{"formula": "Sr2CaCl6", "sg": "C2/m", "xc": "PBEsol+D3(BJ)", "direction-averaged hole mass mh (harmonic mean) [m0]": 2.424}
{"formula": "YbYO4", "sg": "Cm", "xc": "r2SCAN meta-GGA", "remark": "doubtful", "direction-averaged hole mass mh (harmonic mean) [m0]": 2.030}
{"formula": "ordered In0.5Ga0.5S", "sg": "P3m1", "xc": "r2SCAN meta-GGA", "direction-averaged hole mass mh (harmonic mean) [m0]": 0.459}
{"formula": "C5N4", "sg": "R3c", "case": "+2.25% shear strain between [1-100] and [11-20]", "xc": "mBJ", "remark": "doubtful", "direction-averaged hole mass mh (harmonic mean) [m0]": 3.229}
{"formula": "AuGaSe2", "sg": "P42/m", "xc": "DFT (PBEsol)", "direction-averaged hole mass mh (harmonic mean) [m0]": 0.617, "median optical excitation energy [eV]": 5.056}
{"formula": "CFN", "sg": "Imm2", "xc": "rVV10", "remark": "doubtful", "direction-averaged hole mass mh (harmonic mean) [m0]": 3.581}
{"formula": "AuInS2", "sg": "P42/m", "case": "+0.5% biaxial strain in the (001) plane", "xc": "DFT (PBEsol)", "remark": "doubtful: it relaxed to a cell whose proportions differ from the given one's by over 8%", "direction-averaged hole mass mh (harmonic mean) [m0]": 0.965, "strain energy per atom [meV/atom]": -0.001, "half-trace of the in-plane stress tensor (compression negative) [GPa]": 0.053}
{"formula": "K2CeCu2S4", "sg": "C2/m", "xc": "DFT (PBEsol)", "remark": "doubtful: the gap is so narrow that the bands may be inverted", "direction-averaged hole mass mh (harmonic mean) [m0]": 1.128}
{"formula": "InP (indium monophosphide)", "case": "+2.25% shear strain between [001] and [110]", "xc": "optB86b-vdW", "direction-averaged hole mass mh (harmonic mean) [m0]": 0.096, "strain energy per atom [meV/atom]": 1.685, "σ_shear [GPa]": 0.925, "measured": "unstrained InP (F-43m): hole mass 0.56 m_e (300 K)"}
{"formula": "M'-lutetium orthotantalate", "sg": "P2/c", "case": "+2% biaxial strain in the (100) plane, other dimensions held", "xc": "r2SCAN meta-GGA", "direction-averaged hole mass mh (harmonic mean) [m0]": 1.422, "strain energy per atom [meV/atom]": 7.920, "half-trace of the in-plane stress tensor (compression negative) [GPa]": 5.169}
{"formula": "BaSrSeTe", "sg": "R3m", "xc": "TASK", "direction-averaged hole mass mh (harmonic mean) [m0]": 0.554}
{"formula": "SnH3Br", "sg": "Cmc21", "xc": "PBEsol+D3(BJ)", "direction-averaged hole mass mh (harmonic mean) [m0]": 0.890}